Calculated properties

Calculations on Bi2InS4I (No. 12) with r2SCAN+rVV10 yield a density ρ of 6.18 g/cm³, a decomposition energy ΔE_d (compound minus competing phases) of 13 meV/atom and an E_coh per atom of 3.25 eV per atom.
Calculations on NaLiF2 (No. 166) with r2SCAN yield a calculated smallest direct gap of 8.24 eV.
Calculations on Mg2PdHg (No. 225) with r2SCAN yield a heat of formation of -0.46 eV per atom.
Calculations on Zr2CN (No. 123) with r2SCAN yield a heat of formation of -1.52 eV per atom.
With PBEsol, from the optical spectrum, we obtain for LiNiSn (No. 166) (wavelength: 633, thickness: 10) a conduction-electron plasma energy of 4.83 eV.
Calculations on PdPtBi2 (P-3m1) with r2SCAN yield a room-temperature resistivity of 13.4 micro-ohm cm.
With r2SCAN, we obtain for CsBF4 (cesium tetrafluoroborate) (No. 141) (remark: without LO-TO splitting) a highest Γ-point phonon frequency of 1083 cm^-1.
Calculations on PdGaO2 (No. 166) with r2SCANh yield a V/N of 11.2 Å3/atom.